Calculated properties

We ran transition-state theory on rev-vdW-DF2//r2SCAN+rVV10 on the reaction Ru(dmbd)(CO)3 → Ru(dmbd)(CO)2* + CO (Ru(dmbd)(CO)3 = tricarbonyl(2,3-dimethylbutadiene)ruthenium) at a full inhibitor layer of (dimethylamino)trimethylsilane (bound by SiMe3(NMe2) + H* → SiC3H9* + C2H7N; 0.7 per nm²) on methylated amorphous SiO2 with 2.8 Si-CH3/nm² and 1.4 OH/nm² (model of SiOCH) (A = 1.45 nm², P = 10 Pa) (remark: not checked against measurements; a product has no bond to the surface, and might desorb; from a constrained structure, not a true saddle; one patch of a glass that a learned potential made; the slab may have a lower form; with estimated vibrations) and found that its log10 of the reverse rate constant in s⁻¹ (250 °C) is 9.5.